formula; symmetry; system; method; remark; result
an adlayer of CH3C on Ir(111); -; 1.03 nm² cell; optB88-vdW//rev-vdW-DF2; -; "E_form per adsorbate (mean, 7.8 nm⁻², reference states CH₄(g), H₂(g)) 0.98 eV; E_form per adsorbate (mean, 9.7 nm⁻², reference states CH₄(g), H₂(g)) 1.33 eV"
reaction MoH2Cp2* + H* → MoH2(Cp)* + CpH* on Mo(321); -; -; harmonic transition-state theory on rev-vdW-DF2; "this method missed its lab check on barriers; only an estimate, as no saddle converged"; "log10 of the forward rate constant in s⁻¹ at 200 °C, per site at unit coverages -5.4; log10 of the forward rate constant in s⁻¹ at 300 °C, per site at unit coverages -2.4; log10 of the forward rate constant in s⁻¹ at 400 °C, per site at unit coverages -0.2; log10 kb (s⁻¹ per site, unit coverages) at 300 °C -6.7"
rutile TiO2 with 2 Y for Ti and 1 O vacancy in 16 formula units; -; lowest arrangement found, stress-free, space group P1, the ideal rutile cell's axes a ≤ b; r2SCAN+rVV10; "this method missed its lab check; the rutile cell is partly reconstructed; the rutile cell can't hold a distortion that may lower it; the cell is polar, so this may be a frozen ferroelectric's response; undoped rutile TiO2 comes out much too soft"; "frequency of the a-polarised soft phonon 74 cm-1; frequency of the soft mode polarized along b 74 cm-1; soft-mode frequency along the c axis 60 cm-1; soft-mode fraction of the ionic dielectric tensor component ε_ion,aa 0.09; relative weight of the soft mode in the phonon part of the permittivity (E ∥ b) 0.16; proportion of the ionic dielectric response along c arising from the soft phonon 0.40"
AlN; -; C_N-v_N pair, lowest-energy structure on the migration pathway; r2SCAN; "a rival form or path lies close; not checked against measurements"; "trace of the relaxation volume tensor for q = +2, EF at the VBM 11.7 Å³; relaxation volume in charge state +2 with the Fermi level at the conduction band minimum 25.2 Å³"
amorphous In-Ga-Zn-O (In:Ga:Zn = 1:2:1); -; "Zn atom (bonded to 4 O; 3.92 Å from the defect) at an O vacancy (charge +2; the missing O was bonded to 1 In and 2 Ga; nearest metals Ga at 2.1 Å, In at 2.4 Å, Ga at 2.5 Å, Ga at 3.2 Å and Ga at 3.4 Å)"; HSE06 on r2SCAN geometries; "such values missed their lab check; a learned potential made the glass"; ⁶⁷Zn NQCC (C_Q) -26.9 MHz
Si; -; Se_Si-v_Si pair, charge +1, spin 1/2, about Cs symmetry, nucleus: Si with 3 Si at 2.34 Å, with the most spin; r2SCAN on HSE06 geometries; -; ∫(ρ↑ − ρ↓) dV over the atom's Voronoi cell 0.523 electrons
an isolated pair of neutral S and Hg atoms; -; lowest electronic state found, the interaction energy over the bare nuclei's repulsion; scalar-relativistic r2SCAN; not checked against measurements; "ratio of the interatomic potential to the unscreened nuclear Coulomb repulsion at 2.2 Å -6.31e-05; ratio of the interatomic potential to the unscreened nuclear Coulomb repulsion at 2.4 Å -7.85e-05"
gas-phase ion-pair formation e⁻ + SnH3(SMe) → SnH3⁺ + SMe⁻ + e⁻; -; -; PBE0-D3(BJ)//ωB97X-D3(BJ); not checked against measurements; thermochemical reaction threshold ΔE(0 K) 8.78 eV
Al at the Cu/TaN coincidence phase boundary, (111) plane of Cu against the Ta-terminated (0001) plane of WC-type TaN; -; Γ = 1/0.66 atoms/nm², 4:3 interface supercell, twisted by 30°, TaN lattice strained -0.6% and -0.6%; r2SCAN; "not checked against measurements; an idealized interface, with no sites tried inside the TaN"; segregation energy at the preferred site with respect to the substitutional position in bulk Cu (negative = exothermic) -0.18 eV
CHOH* → COH* + H* on Ru/Si-terminated RuSi(110) with the CsCl structure; -; -; r2SCAN+rVV10//rev-vdW-DF2; the same calculation in rev-vdW-DF2 missed its lab check; intrinsic activation energy of the surface step, from the adsorbed reactant 0.62 eV
clean Co(0001) surface; -; "reaction [C6H17N2Si]* + Ru(EtCp)2 → EtCp* + [C6H17N2Si]Ru(EtCp)* (Ru(EtCp)2 = bis(ethylcyclopentadienyl)ruthenium) at a full inhibitor layer of bis(dimethylamino)dimethylsilane (bound by SiMe2(NMe2)2 → SiC6H17N2* + ½ H2; 0.7 per nm²), in-plane cell area 1.47 nm²"; r2SCAN+rVV10; "not checked against measurements; from a constrained structure, not a true saddle"; "transition-state energy relative to the separated reactants 1.37 eV; reaction barrier from the adsorbed state 1.93 eV"
Si-doped t-ZrO₂ (P42/nmc, 6.25% Si on cation sites); -; epitaxial constraint: polar phase (111), biaxial strain -3%, orientation of lowest energy for this phase, 1 SQS, Zr₃₀Si₂O₆₄; LDA; "not checked against measurements; the tetragonal cell is distorted, and is tetragonal only on average"; calculated band gap (counting any defect levels) 4.0 eV
bixbyite In₂O₃; Ia3̄; F_O defect; r2SCAN with HSE06 band edges; "a further charge may be stable; this method missed its lab check"; "max. stable charge state q 1 e; lower end of the stable charge-state range 0.00 e"
fluorine-covered MgO(111) starting from 13.1 bridge-bonded F per nm², after 3.3 substitutions per nm² of one O by 2 F; -; 0.92 nm² slab cell; rev-vdW-DF2//r2SCAN+rVV10; a rebuilt layer, which a real surface needn't reach; vacuum potential energy step change from the unmodified surface, relative to the deep-slab potential -0.14 eV
SiO2 on Si(001) (model 3); -; "Si atom (bonded to 4 Si at 2.34 to 2.35 Å; 2.6 Å from the defect's centre; 8.8 Å into the Si from the interface) at interstitial H (charge -1; 8.9 Å into the Si from the interface) in a stack"; HSE06 ΔSCF; "atoms' shifts narrowly missed their lab check; one small model of the interface; the frozen core made Si's shifts 12% too large in test molecules"; Si 2p binding energy minus its mean over interior atoms of the silicon without the defect -0.60 eV
TaSi₂; P6₂22; randomly placed Si atoms on Ta sites, 17% of Ta sites, equivalent to 5.8 per 100 total lattice sites; LDA on PBEsol geometries; many defects may have changed form on relaxing; DOS at EF 0.31 states/(eV atom)
the aqueous oxidation of the Si-Si bond of Si(SiH3)(OH)2-SiH3 (a cluster model of silicon) by H2O2 with HF; -; 3 further explicit waters, etchant at 1 mol/L, its parts already together, multistep oxidation; r2SCAN-D4/SMD//B3LYP-D4; this method missed its lab check; "overall free-energy barrier ΔG‡ (25 °C, largest climb from the reactants or any earlier minimum) 60.1 kJ mol⁻¹; log₁₀(k_TST/s⁻¹) per bond (25 °C, [preassociated etchant] = 1 M) 2.3"
atomic hydrogen (one atom) on free-standing single-layer graphene with one V_C defect; -; at the maximum of the minimum-energy path through the sheet; r2SCAN+rVV10; the spin state depends on the k-mesh; total spin magnetic moment 1 μ_B
Ga₀.₇₅Sc₀.₂₅N (wurtzite), Y content 4.17% of cation sites; -; cell and ions relaxed to zero stress, single Ga₃₄Sc₁₂Y₂N₄₈ SQS cell; r2SCAN+rVV10; -; "volumetric mass density 5.317 g cm⁻³; effective polar phonon frequency perpendicular to the c axis 534 cm-1; effective polar phonon frequency (∥ c) 462 cm-1"
zinc-blende Si₀.₅Ge₀.₅; -; C_Si-v_Si pair, an ordered alloy, charge -1, spin 1/2, about Cs symmetry, nucleus: C with 4 Ge at 2.07 to 2.09 Å, part of the defect, 4.51 Å from the atom with the most spin; r2SCAN on HSE06 geometries; "the ground state is unsure; may be spin-contaminated"; ∫(ρ↑ − ρ↓) dV over the atom's Voronoi cell -0.023 electrons
N on O's site in amorphous In-Ga-Zn oxide (In:Ga:Zn = 5:1:6); -; at an O site originally bonded to Zn at 2.02 Å, In at 2.14 Å, Zn at 2.24 Å, In at 2.36 Å, Fermi level at the conduction band minimum, against ½N2 and ½O2; r2SCAN; "a learned potential made the glass; not checked against measurements, and a related check on crystals missed; a single hole may be bound too weakly; one site in one model"; formation energy at charge 0 4.58 eV
Pbca Hf₀.₅Zr₀.₅O₂ doped with W on 12.5% of cation sites, charge-compensated by vacancies on 6.25% of cation sites; -; cell and ions relaxed to zero stress, single Zr₁₄Hf₁₂W₄O₆₄ SQS cell; HSE06 on r2SCAN+rVV10 geometries; "not checked against measurements; the polar phase is strongly distorted"; "highest occupied level relative to that of the polar Pca2_1 phase, aligned at the anions 0.00 eV; anion-aligned conduction band edge, with the polar Pca21 phase's conduction band edge as zero -0.19 eV"
amorphous In-Ga-Zn-O (In:Ga:Zn = 3:1:2); -; "O atom (bonded to 2 In and 1 Ga; to 2 In, 1 Ga and 1 Zn without the defect; 2.55 Å from the defect) at an O vacancy holding two H (charge 0; as two H on metals; the missing O was bonded to 2 In, 1 Ga and 1 Zn; nearest metals In at 2.1 Å, In at 2.1 Å, Ga at 2.3 Å, Zn at 2.8 Å and Ga at 3.3 Å)"; r2SCAN; "such values missed their lab check; a learned potential made the glass; includes a lasting rearrangement of the glass"; "nuclear quadrupole coupling constant C_Q of ¹⁷O -2.66 MHz; asymmetry parameter of the nuclear quadrupole interaction 0.79"
the gas-phase dissociative ionization e⁻ + RuI2(CO)4 → RuI(CO)4 + I⁺ + 2 e⁻; -; -; PBE0-D3(BJ)//ωB97X-D3(BJ); "not checked against measurements; includes a large, rough spin-orbit shift"; thermochemical reaction threshold ΔE(0 K) 12.51 eV
amorphous In-Ga-Zn oxide (In:Ga:Zn = 4:2:3); -; "O atom (bonded to 1 In, 2 Ga and 1 Zn; 2.81 Å from the defect) at an O vacancy holding two H (charge +2; as one H on metal and a hydroxyl; the missing O was bonded to 1 In, 1 Ga and 2 Zn; nearest metals Ga at 1.8 Å, Zn at 2.1 Å, In at 2.5 Å, Zn at 2.9 Å and Zn at 3.5 Å)"; r2SCAN; "not checked against measurements; a learned potential made the glass; without the cell's charged background, about 0.2 eV higher per unit of positive charge; with the core hole its sign may differ"; "O 1s binding energy shift in the initial-state approximation, relative to the O mean in the pristine film 0.84 eV; initial-state O 1s core-level binding energy shift relative to the same atom in the defect-free structure 0.82 eV"
w-Zn₀.₆₇Mg₀.₃₃O with 8.33% Se on the anion sublattice; -; cell and ions relaxed to zero stress, single Zn₃₂Mg₁₆O₄₄Se₄ SQS cell; r2SCAN+rVV10; -; "effective coordination number of O 4.0; mean bond length of oxygen atoms 1.979 Å"
amorphous Ga-Zn oxide (Ga:Zn = 1:2); -; "O atom (of a hydroxyl; neighbours Ga at 1.86 Å (which has 5 O), Zn at 2.17 Å (4 O), Zn at 2.28 Å (4 O); H at 0.993 Å; 0.99 Å from the defect) at interstitial H (charge -1; as a hydroxyl; nearest metals Ga at 2.4 Å, Zn at 2.5 Å, Zn at 2.5 Å, Zn at 2.6 Å and Zn at 3.0 Å)"; HSE06 on r2SCAN geometries; "such values missed their lab check; a learned potential made the glass; it may ionize in a larger cell; metals trap two of the electrons, and in HSE06 such forms are almost never as stable as charge +1"; "nuclear quadrupole coupling constant C_Q of ¹⁷O 6.21 MHz; asymmetry parameter of the nuclear quadrupole interaction 0.70"
complex of added fluorine and a trivalent silicon center (back-bonded to three C) near the interface in SiO₂-covered 4H-SiC(112̄0); -; site 0.8 Å into 4H-SiC from slab interface 1; r2SCAN; "one site in one model; the site was built around H, so may be tight; a lower structure may be missing; not checked against measurements"; "binding energy (positive if bound) relative to interstitial F 5.7 Å into the 4H-SiC (Fermi level at the VBM of 4H-SiC) 5.77 eV; binding energy (positive if bound) relative to interstitial F 5.7 Å into the 4H-SiC (Fermi level at mid-gap of 4H-SiC) 6.51 eV; binding energy (positive if bound) relative to interstitial F 5.7 Å into the 4H-SiC (Fermi level at the CBM of 4H-SiC) 5.03 eV"
GaP(110) (clean surface); -; reaction GaCH3(g) → GaCH3* (adsorption of a growth species), A_cell = 1.25 nm²; r2SCAN+rVV10; -; "shortest bond from the adsorbed Ga to the surface's Ga 2.52 Å; shortest bond from the adsorbed Ga to the surface's P 2.78 Å"
gaseous SeH(vinyl); -; name: hydrido(vinyl)selenium; PBE0-D3(BJ)//ωB97X-D3(BJ); not checked against measurements; "ionisation energy (vertical) 8.54 eV; adiabatic IE 8.44 eV"
rearranged variant of OH/a-InGaZnO₄ after 5.2 F-for-OH substitutions per nm²; -; removal of one surface atom as GaF3(g), 1.16 nm² slab cell; RPBE//r2SCAN+rVV10; "not checked against measurements; an upper bound; one patch of a glass that a learned potential made"; ΔE_rem (minimum over sites found, any ligands supplied by the surface) 3.64 eV
Ni₂B; I4/mcm; -; r2SCAN + Boltzmann transport with electron-phonon scattering; this method missed its lab check on Hall coefficients for a constant mean free path; "low-field ordinary Hall constant at 295 K for a field applied along the a direction (positive if hole-like) 1.03 ×10⁻¹⁰ m³/C; ordinary weak-field Hall coefficient at 295 K with the field along the c axis (negative for electron-like carriers) -0.637 ×10⁻¹⁰ m³/C; directional mean of the ordinary Hall coefficient for ωcτ ≪ 1 at 295 K (RH < 0 for electrons) 0.478 ×10⁻¹⁰ m³/C; μ_Hall (295 K, e-ph scattering only, from direction-averaged quantities) 6.0 cm²/Vs"